Calculated properties

Q: What does transition-state theory on rev-vdW-DF2//r²SCAN+rVV10 (no better than guessing on published processes) give for the initial uptake of Mo(CO)6 after the inhibitor ethanol (100 Pa; a layer with a one-molecule gap in each cell wherever it stays) on bare Mo(110) versus amorphous Si3N4 with 4.3 NH2 and 4.3 NH per nm² (10 Pa precursor partial pressure) (remark: this method missed its lab check on sticking probabilities; first steps on ideal surfaces, not a film's selectivity; one patch of a glass that a learned potential made; the slab has a lower form; this approach missed its lab check on selectivity; uptake on Mo(110) is rough; uptake on Si3N4 is rough)?
A: The log10 of the uptake rate on Mo(110) over that on Si3N4 (150 °C) is 13.2, the log10 of the uptake rate on Mo(110) over that on Si3N4 (250 °C) is 11.5 and the log10 of the uptake rate on Mo(110) over that on Si3N4 (350 °C) is 10.3.